Computed values

Within PBE0-D3(BJ)//ωB97X-D3(BJ), the product complex of the gas-phase protolysis Pt(MeCp)(CH3)3 + N2H4 → Pt(NH2NH)(CH3)3 + MeCpH (singlet; MeCpH: 1-methylcyclopentadiene) (remark: not checked against measurements) is found to have a H_rel (298 K, separated reactants as zero) of 60.4 kJ/mol. An In atom (bonded to 5 O; 3.21 Å from the defect) at interstitial H (charge +1; as a hydroxyl; nearest metals In at 2.6 Å, In at 2.7 Å, In at 2.8 Å, Ga at 3.0 Å and In at 3.2 Å) in amorphous In-Ga-Zn oxide (In:Ga:Zn = 10:1:1) was studied in r2SCAN meta-GGA (remark: such values missed their lab check, which had only other elements; a learned potential made the glass), where its ¹¹⁵In NMR quadrupolar coupling parameter C_Q equals -138 MHz and its EFG tensor asymmetry equals 0.45.